Q: What does CCSD(T)//ωB97X-D3(BJ) give for the removal of one hydrogen atom from an isolated CF3CH2CH3 molecule to leave CF3CH2CH2 (parent molecule: 1,1,1-trifluoropropane) (remark: not checked against measurements)?
A: The bond dissociation energy at 0 K is 4.35 eV.

Task: estimate the HSE06 (relaxed in HSE06) result for interstitial F in amorphous In-Zn oxide (In:Zn = 5:1) (at a site where it rests at charge -1 as a fluoride ion, with F bonded to In at 2.16 Å, In at 2.20 Å, Fermi level at the conduction band minimum, against ½F2) (remark: a learned potential made the glass; not checked against measurements; one site in one model).
Answer: formation energy (charge -1) -2.95 eV